Calculated properties

Crystal  Case  Theory  Remark  Result
the reaction N2H4* + CH3O* → CH3OH* + NH2NH* on Hf/N-terminated HfN(100)  -  RPBE//rev-vdW-DF2  not checked against measurements  ΔE<sub>rxn</sub> (species adsorbed separately) 0.69 eV
a-In–Ga–Zn–O with cation ratio In:Ga:Zn = 1:4:1  Ga atom (bonded to 4 O and 1 H; to 4 O without the defect; 1.81 Å from the defect) at interstitial H (charge -1; as H on metal; nearest metals Ga at 1.6 Å, Ga at 1.8 Å, Zn at 2.8 Å, Ga at 3.1 Å and In at 3.2 Å)  LAK on r2SCAN geometries  such values missed their lab check; a learned potential made the glass; usually not the lowest form at this charge  gallium-71 quadrupolar coupling C_Q 12.7 MHz